First-principles data

We ran DFT-PBE on a neutral Se vacancy in SrMgSe2 (R-3m) (under -1.5% of biaxial strain in the (0001) plane ({111} on the underlying cubic axes), 28-atom cell) and found that its calculated energy gap between occupied and unoccupied states is 0.880 eV.
When Ag2 O1 (No. 134) ((001) biaxial strain, ε∥ = -1.6%) is calculated with DFT (LDA), the calculated energy gap between occupied and unoccupied states is 0.000 eV.
We ran DFT-r2SCAN on a neutral Hf vacancy in a sheet of HfTe3 (32-atom cell) and found that its calculated energy gap between occupied and unoccupied states is 0.000 eV.
When a substitutional tin impurity at the scandium site (Sn_Sc) (site 2 of 2) in Ge1 Sc2 Te4 (No. 119) (1 out of 10) is calculated with DFT-PBE, the calculated energy gap between occupied and unoccupied states is 0.000 eV.
When a substitutional cobalt impurity at the lithium site (Co_Li) in K1 Li1 Te1 (No. 129) (25% Co-doped, under +1.5% (001) epitaxial strain) is calculated with mBJ, the calculated energy gap between occupied and unoccupied states is 0.000 eV.
We ran DFT-PBEsol on a substitutional titanium impurity at the niobium site (Ti_Nb) in Li1 Nb1 O2 (No. 194) (12.5% Ti-doped) and found that its calculated energy gap between occupied and unoccupied states is 0.000 eV.
We ran DFT-PBEsol on As substituting for Ge (site 2 of 5) in Ge5Si3 (P3m1) (1 in 20) and found that its calculated energy gap between occupied and unoccupied states is 0.000 eV.
When a substitutional selenium impurity at the chlorine site (Se_Cl) in CdCl2-type NiCl2 (No. 166) (12.5% Se-doped, under -2% (0001) epitaxial strain) is calculated with rev-vdW-DF2, the calculated energy gap between occupied and unoccupied states is 0.000 eV.
When ordered In0.8Ga0.2As0.4Sb0.6 (No. 8) is calculated with HSEsol, the calculated energy gap between occupied and unoccupied states is 0.083 eV.
We ran DFT-HSE06 on a neutral germanium-site vacancy (V_Ge) in As1 Cd1 Ge1 N1 (No. 156) (36-atom supercell) and found that its calculated energy gap between occupied and unoccupied states is 0.000 eV, its net spin magnetic moment per cell is 2 Bohr magnetons and its maximum local spin moment is 0.698 Bohr magnetons.
We ran DFT-PBEsol on a substitutional silicon impurity at the phosphorus site (Si_P) (site 2 of 4) in Ca2 Cl2 P2 Sn1 (No. 6) (12.5% Si-doped) and found that its calculated energy gap between occupied and unoccupied states is 0.000 eV.
When a substitutional nitrogen impurity at the sulfur site (N_S) (next to 3 Cr) in Cr1 S2 Se2 W1 (No. 156) (1 out of 8) is calculated with DFT-PBE (remark: doubtful), the calculated energy gap between occupied and unoccupied states is 0.000 eV.